[r²SCAN+rVV10] bare α-quartz SiO2(0001), closed by siloxane bridges, band of the antisymmetric Hf-N stretch of N bonded to two C and Hf (mixed with the rock of CH3 bonded to C; skeletal bend at N bonded to two C and Hf; 2 modes per cell) at the reacting site after the step Hf(NEtMe)4 → Hf(NEtMe)3* + NEtMe*, 1.4 nm² supercell (remark: such values missed their lab check in r2SCAN+rVV10; the product may have lower forms): harmonic wavenumber of the band's lowest mode = 564 cm-1, harmonic wavenumber of the band's highest mode = 575 cm-1
[scalar-relativistic r²SCAN] an isolated pair of neutral Rb and Hg atoms, lowest electronic state found, relative to the separate atoms (remark: not checked against measurements): interaction energy (0.8 Å apart) = 670.0 eV, interaction energy (0.9 Å apart) = 413.4 eV, interaction energy (1 Å apart) = 260.0 eV, interaction energy (1.1 Å apart) = 167.6 eV, interaction energy (1.2 Å apart) = 110.6 eV, interaction energy (1.3 Å apart) = 74.41 eV